First-principles data

When NbMnCoGa in F-43m, no. 216 is calculated with SevenNet-l3i5 (machine-learned potential), the shear modulus (Hill average) is 17.60 GPa, the Young's modulus (Hill average) is 50.61 GPa, the elastic constant C11 is 146.5 GPa, the elastic constant C12 is 130.7 GPa, the elastic constant C44 is 29.84 GPa and the Poisson's ratio (Hill average) is 0.438.
We ran PET-OMat-S (machine-learned potential) on Ru4Co in R-3m, no. 166 (+1.2% equibiaxial strain in (0001)) and found that its energy relative to the unstrained cell is 6.813 meV/atom and its mean in-plane stress, positive in tension is 6.666 GPa.
When Cs2La2Sb2O in Imm2, no. 44 is calculated with MACE-MPA-0 (machine-learned potential), the volume is 35 Å³/atom.
When Fe7Pt4Ni3 in Pm, no. 6 is calculated with EAM (force field) (remark: without LO-TO splitting), the highest zone-center phonon is 272 cm-1.
When PbSrTi2O6 in Fm-3m is calculated with GGA-PBEsol, the hole mass (harmonic mean over directions) is 0.942 m_e.
We ran GGA-PBEsol on In6PSb5 in Pm, no. 6 and found that its formation energy is -0.1 eV/atom.
When InScZnO4 in R3m, no. 160 ([1-100] axis strained by +3%, remaining dimensions unchanged) is calculated with GGA-PBEsol, the mean distance to the nearest neighbour is 2.046 Å, the shortest distance from Zn to its first shell of neighbours is 1.981 Å and the longest distance from Zn to its first shell of neighbours is 2.069 Å.
We ran PBE+U on RbFeGaF6 in Imma, no. 74 and found that its formation energy is -2.9 eV/atom.